Calculated properties

## β-Ta2N (10-10) on a hexagonal AlN (11-20) substrate
r2SCAN+rVV10 with HSE06 band edges results
remark: this method failed a lab check: a barrier's change between two metals on one substrate
Φ_Bn: 2.92 eV
Φ_Bp: 2.73 eV

## tetragonal Ba2ZrO4 (110)/trigonal SiO2 (10-10) interface
r2SCAN+rVV10 with HSE06 band edges results
valence band offset E_v(Ba2ZrO4) − E_v(SiO2): 1.10 eV
conduction band offset E_c(Ba2ZrO4) − E_c(SiO2): -2.15 eV

## fcc Au (111)/tetragonal TaO2 (100) stack
r2SCAN+rVV10 results
work of interfacial separation: 0.863 J m⁻²
minimum interfacial distance: 2.82 Å
contact potential difference Φ(Au) − Φ(TaO2): 0.988 eV

## cubic CuI (100)/orthorhombic Sb2Se3 (100) stack
r2SCAN+rVV10 results
work of interfacial separation: 0.209 J m⁻²
minimum interfacial distance: 2.33 Å
interface dipole Δ: 0.986 eV

## fcc Au (100)/trirutile MgSb2O6 (100) stack
r2SCAN+rVV10 results
minimum interfacial distance: 2.17 Å
interface dipole Δ: -1.35 eV

## GaSb0.9375As0.0625/InAs interface, coherently strained to (001)-oriented In0.9625Ga0.0375P
HSE06 + SOC results
conduction band offset E_c(InAs) − E_c(GaSb0.9375As0.0625): -1.00 eV
valence band offset E_v(GaSb0.9375As0.0625) − E_v(InAs): 0.650 eV
theoretical E_g(GaSb0.9375As0.0625): 0.671 eV
theoretical E_g(InAs): 0.317 eV

## hexagonal ZnSc4N3 (space group #194)
DFT-r2SCAN results
B_0: 138 GPa

## orthorhombic Nb2B3 (010)/rhombohedral KLaO2 (10-11) stack, fit 2
r2SCAN+rVV10 results
minimum interfacial distance: 1.96 Å
interface dipole Δ: 3.28 eV

## hexagonal ZnO (11-20)/orthorhombic Ta3N5 (110) interface
r2SCAN+rVV10 with HSE06 band edges results
valence band offset E_v(ZnO) − E_v(Ta3N5): -0.707 eV
conduction band offset E_c(ZnO) − E_c(Ta3N5): -0.421 eV

## Ti5Si3–GaAs (110) interface
DFT-r2SCAN results
γ_int: 0.842 J m⁻²

## fcc Rh (111) on a trigonal SiO2 (10-10) substrate
r2SCAN+rVV10 with HSE06 band edges results
remark: this method failed a lab check: a barrier's change between two metals on one substrate
Φ_Bn: 3.98 eV
Φ_Bp: 3.88 eV

## orthorhombic Ca2SiO4 (100)/orthorhombic GeAsSe (001) stack
r2SCAN+rVV10 results
work of interfacial separation: 0.342 J m⁻²
minimum interfacial distance: 2.97 Å
interface dipole Δ: -0.604 eV

## orthorhombic YGe3 (010)/zinc-blende AlSb (100) stack
r2SCAN+rVV10 results
remark: this method failed a lab check: work of separation
work of interfacial separation: 1.68 J m⁻²

## TaN (10-11) (P-62m) on a cubic SrTe (100) substrate
r2SCAN+rVV10 with HSE06 band edges results
remark: this method failed a lab check: a barrier's change between two metals on one substrate
Φ_Bn: 0.777 eV
Φ_Bp: 1.42 eV

## cubic ScS (100)/cubic ZnS (110) stack
r2SCAN+rVV10 results
remark: this method failed a lab check: work of separation
work of interfacial separation: 0.748 J m⁻²

## cubic GaAs (110)/orthorhombic LaGaO3 (100) stack
r2SCAN+rVV10 results
work of interfacial separation: 1.42 J m⁻²
minimum interfacial distance: 1.97 Å
interface dipole Δ: 1.54 eV

## Os (0001)–CuAlO2 (01−12) (delafossite structure) interface
r2SCAN+rVV10 with HSE06 band edges results
Φ_Bn: 1.98 eV

## tetragonal ZrH2 (101)/tetragonal SnF4 (001) stack
r2SCAN+rVV10 results
minimum interfacial distance: 2.09 Å
interface dipole Δ: -3.23 eV

## orthorhombic GeSe (100)/orthorhombic CuSbS2 (001) stack
r2SCAN+rVV10 results
work of interfacial separation: 0.439 J m⁻²
minimum interfacial distance: 2.44 Å
interface dipole Δ: -0.185 eV

## InAs0.3125P0.6875/In0.9375Ga0.0625P on InP(001)
HSE06 + SOC results
conduction band offset E_c(In0.9375Ga0.0625P) − E_c(InAs0.3125P0.6875): 0.148 eV
valence band offset E_v(InAs0.3125P0.6875) − E_v(In0.9375Ga0.0625P): 0.197 eV
theoretical E_g(InAs0.3125P0.6875): 1.02 eV
theoretical E_g(In0.9375Ga0.0625P): 1.36 eV

## amorphous SiO2–BeLa interface
r2SCAN with HSE06 band edges results
remark: a learned potential made the glass; doubtful
Φ_Bp: 5.93 eV

## cubic La3Ti4O12 (space group #204)
DFT-r2SCAN results
magnetization M: 0.0 μB per atom

## fcc Ag (100)/orthorhombic TlF3 (010) stack
r2SCAN+rVV10 results
remark: this method failed a lab check: work of separation
work of interfacial separation: 1.56 J m⁻²

## WSSe on ZrSe2
r2SCAN+rVV10 with HSE06 band edges results
conduction band offset E_c(WSSe) − E_c(ZrSe2): 1.54 eV